DFT results

Calculations on monoclinic In₅GaAl₂Sb₈ in Cm with PET-OMat-S (machine-learned potential) (remark: doubtful: it relaxed to a cell whose proportions differ from the given one's by over 8%) yield a Hill shear modulus of 24.50 GPa, a VRH Young's modulus of 63.22 GPa, a νH of 0.290, a vL (polycrystal) of 3.575 km/s, a speed of sound (shear waves, polycrystal) of 1.944 km/s and a Debye temperature from elastic constants of 215.8 K.

With PET-OMat-S (machine-learned potential), we obtain for tetragonal Ti₄CoHg₃ in P4/mmm (remark: doubtful: it relaxed to a cell whose proportions differ from the given one's by over 8%) a Hill shear modulus of 20.37 GPa, a VRH Young's modulus of 57.54 GPa, a c11 of 152.2 GPa, a c12 of 84.85 GPa, a c13 of 92.94 GPa and a c33 of 140.7 GPa.

Calculations on rhombohedral CaCu₂Ga in R-3m (on the lattice of CaCu2Al) with MACE-MPA-0 (machine-learned potential) yield a Hill shear modulus of 26.61 GPa, a VRH Young's modulus of 67.28 GPa, a c11 of 132.7 GPa, a c12 of 50.72 GPa, a c13 of 11.49 GPa and a c33 of 61.68 GPa.

Calculations on 9R-ZnS in R3m with DFT-r2SCAN yield a Hill shear modulus of 35.43 GPa, a VRH Young's modulus of 92.37 GPa, a c11 of 129.2 GPa, a c12 of 58.79 GPa and a c13 of 44.98 GPa. In experiments on ZnS (F-43m), the Young's modulus is 74.5 GPa (Cleartran). In experiments on ZnS (sphalerite, F-43m), the shear modulus is 31.5 GPa (298 K, isotropic average).

Calculations on tetragonal Mn₅C₃ in I4/mcm (on the lattice of Mn5B3) with DFT-PBEsol (remark: doubtful: a control may not isolate what it is meant to, or may not be quite as described) yield a Hill shear modulus of 39.24 GPa, a VRH Young's modulus of 105.7 GPa, a c11 of 235.7 GPa, a c12 of 36.76 GPa, a c13 of 182.7 GPa and a c33 of 257.2 GPa.

With PET-OMat-S (machine-learned potential), we obtain for tetragonal Ca₂BiI in P4/mmm a Hill shear modulus of 16.37 GPa, a VRH Young's modulus of 41.10 GPa, a c11 of 42.88 GPa, a c12 of 21.90 GPa, a c13 of 11.55 GPa and a c33 of 79.76 GPa.

With PET-OMat-S+D3(BJ) (machine-learned potential), we obtain for monoclinic HfSn₂PtSe₈ in P2/m a Hill shear modulus of 18.35 GPa, a VRH Young's modulus of 47.33 GPa and a νH of 0.290.

Calculations on cubic TaW₂Ag in Fm-3m with EAM (force field) (remark: doubtful: the cell is unstable against strain in DFT) yield a Hill shear modulus of 95.35 GPa, a VRH Young's modulus of 254.2 GPa, a c11 of 346.8 GPa, a c12 of 206.8 GPa, a c44 of 117.2 GPa and a νH of 0.333.

With MACE-MPA-0 (machine-learned potential), we obtain for CrRu3 in Pm-3m (on the lattice of CrCo3) a Hill shear modulus of 257.6 GPa, a VRH Young's modulus of 697.1 GPa, a c11 of 1044 GPa, a c12 of 665.8 GPa, a c44 of 316.8 GPa and a νH of 0.353.

With PET-OMat-S (machine-learned potential), we obtain for tetragonal VRuCoCd in P4mm a Hill shear modulus of 63.69 GPa, a VRH Young's modulus of 167.4 GPa, a c11 of 250.3 GPa, a c12 of 103.9 GPa, a c13 of 124.2 GPa and a c33 of 168.5 GPa.

Calculations on tetragonal Cd₃Zn₂S₅ in I-4m2 with Stillinger-Weber (force field) yield a Hill shear modulus of 34.46 GPa, a VRH Young's modulus of 88.97 GPa, a c11 of 133.6 GPa, a c12 of 36.34 GPa, a c13 of 48.24 GPa and a c33 of 106.2 GPa.

Calculations on tetragonal BaAgGa₆ in P4/mmm with PET-OMat-S (machine-learned potential) yield a Hill shear modulus of 19.99 GPa, a VRH Young's modulus of 52.64 GPa, a c11 of 73.07 GPa, a c12 of 32.34 GPa, a c13 of 33.17 GPa and a c33 of 88.80 GPa.